formula & space group & system & method & remark & result \\
\hline
α-Al$_{2}$O$_{3}$ & - & interstitial H atom adjacent to a Cl substitutional on O, charge 0, C1 symmetry, local vibrational mode: the 3rd highest of 3, a bend or wag of H across its bonds to Al and Al & DFT (r2SCAN) & - & proportion of the vibrational mode's kinetic energy localised on the hydrogen of the defect 0.93; angle between the c axis and the displacement of the defect H atom 89 deg \\
bare Ru(0001) & - & intact adsorbed tBuCOOH, coverage 0.99 per nm² & r²SCAN on r²SCAN+rVV10 geometries & - & work function with the adsorbate present 4.07 eV \\
MoP & P$\bar{6}$m2 & r2SCAN lattice parameters and atomic positions & LAK & - & average carrier speed at the Fermi level 7.13 ×10⁵ m/s \\
fcc Cu(111)/TiN(111)/fcc Cu(111) junction with 15 atomic layers of N-terminated rock-salt TiN & - & bottom layer first, near-coincidence cell with 13, 9 and 13 surface unit cells, strain no more than 1%, twist angles between neighbouring crystals' close-packed directions θ$_{1}$ = 14°, θ$_{2}$ = 14°, parallel lead orientations (no twin) & DFT (r2SCAN) & this method missed its lab check; an idealized interface & interfacial adhesion energy of the top Cu on TiN 1.85 J m-2 \\
amorphous In-Ga-Zn oxide (In:Ga:Zn = 1:2:1) & - & In atom (bonded to 6 O; 3.93 Å from the defect) at interstitial H (charge -1; as H on metal; nearest metals In at 1.8 Å, Ga at 2.2 Å, Ga at 2.7 Å, Zn at 3.1 Å and In at 3.1 Å) & DFT (r2SCAN) & such values missed their lab check, which had only other elements; a learned potential made the glass; usually not the lowest form at this charge & ¹¹⁵In nuclear quadrupole coupling constant (C_Q) 226 MHz; EFG tensor asymmetry 0.30 \\
BCl$_{3}$ on clean Ge(100)-p(2×2) with buckled dimers & - & adsorbed without dissociation, 0.78/nm² & r²SCAN+rVV10 & partly dissociated, with a bond stretched by over 18%; at best metastable, as a reacted form is lower in r2SCAN+rVV10 & shortest adsorbate–surface Cl–Ge distance 2.43 Å; shortest adsorbate–surface B–Ge distance 2.11 Å; largest B-Cl bond length change, adsorbed minus free molecule 0.388 Å \\
amorphous InGaZnO$_{4}$ & - & Ga atom (bonded to 4 O; 3.99 Å from the defect) at an O vacancy (charge +2; the missing O was bonded to 2 In and 1 Ga; nearest metals In at 2.3 Å, Ga at 2.9 Å, In at 3.0 Å, Ga at 3.7 Å and Ga at 3.8 Å) & HSE06 on r²SCAN geometries & such values missed their lab check; a learned potential made the glass & ⁷¹Ga quadrupole coupling C_Q (eQV_zz/h) -16.3 MHz \\
the aqueous cleavage of the Si-C bond of SiF3-CH3 (a cluster model of a low-k organosilicate) by water & - & 1 further explicit water, in pure water, associative path & LC-ωPBE-D3(BJ)/SMD//B3LYP-D4 & this method missed its lab check; a lower path may exist & Gibbs energy of activation at 25 °C taken as the largest increase from the reactants or any preceding minimum 179.7 kJ/mol; log10 of the Eyring rate constant per bond (s⁻¹) in pure water at 25 °C -18.7 \\
HCOOH* → HCOO* + H* on Rh(111) precovered with 9.9 CO/nm² & - & slab cell with a surface area of 1.01 nm² & RPBE//rev-vdW-DF2 & the barrier may be too high, as the path starts above the reactants' lowest state; any barrier to entering the layer is left out & transition-state level on the energy profile, with the gas-phase reactant as zero 1.41 eV \\
gas-phase dissociation YH(NHMe)2⁻ → Y(NHMe)2⁻ + H & - & - & ωB97M-V//ωB97X-D3(BJ) & not checked against measurements & dissociation energy (T = 0 K) 2.66 eV \\
HfCl$_{4}$/α-cristobalite SiO$_{2}$(101), single-silanol density 4.9 nm⁻² & - & adsorbed without dissociation, 0.61/nm² & r²SCAN+rVV10 & - & shortest adsorbate–surface Hf–O distance 2.29 Å; shortest donor-H-to-acceptor distance in O-H···Cl hydrogen bonds from the surface 2.44 Å; largest Hf-Cl bond length change, adsorbed minus free molecule 0.110 Å \\
a-ZrO$_{2}$ & - & reaction Zr-O + H2 → Zr-H + H-O of one molecule with one Zr-O bond, one typical site with d(Zr–O) = 2.02 Å, CN(attacked Zr) = 7 O, CN(leaving O) = 3 Zr, ∠Zr–O–Zr = 107° and 145° to this bond, no molecule present yet & r²SCAN+rVV10 & a learned potential made the glass & q$_{Bader}$(attacked Zr) 2.66 e; partial charge (Bader) on the leaving O -1.30 e \\